DFT results

Crystal  Space group  Case  Method  Remark  Result
SiC3  Imm2  -  Tersoff (force field)  doubtful: it relaxed to a cell whose proportions differ from the given one's by over 8%  atomic volume 8.4 Å3/atom
GeSSe  -  2D sheet  RPBE  -  formation energy -0.10 eV per atom
NbTaY2O8  P2  under 8 GPa  DFT-PBE  -  unit-cell parameter a 5.081 Å; b lattice parameter 5.361 Å; c 5.269 Å; D_calc 6.745 g/cm³; mean distance to the closest neighbouring atom 1.970 Å; minimum first-shell distance around O 1.854 Å
HfVS4  P-6m2  spins alternating (0001) planes  vdW-DF-C09  -  computed band gap 0.00 eV
AgYOS  I-4m2  under 4 GPa  DFT-PBE  -  lowest zone-center optical phonon frequency (negative if imaginary) -240.4 1/cm
Al2SbAs  P-4m2  -  PET-OMat-S (machine-learned potential)  without LO-TO splitting  maximum zone-center phonon frequency (no LO-TO splitting) 355 1/cm
VTl3Se4  I-43m  biaxially strained by -1.5% in the (001) plane  DFT-PBEsol  -  strain energy Es 2.745 meV/atom; average in-plane stress (tensile positive) -0.936 GPa
GaAsP2Se6  P21  -  DFT-r2SCAN  -  CBM effective mass 0.71 m_e
CrTa7N8  P-3m1  -  SevenNet-l3i5 (machine-learned potential)  -  formation energy -0.85 eV per atom
hexagonal CdSe  -  biaxially strained by +1.6% in the (11-20) plane  DFT-r2SCAN  without LO-TO splitting  maximum zone-center phonon frequency (no LO-TO splitting) 178 1/cm
SnTaHfS6  P3m1  -  PBE+D3(BJ)  -  atomic volume 20.8 Å3/atom
MoW3Te8  Pm  -  PET-OMat-S (machine-learned potential)  doubtful: it includes the strain energy of another functional's geometry  formation energy -0.11 eV per atom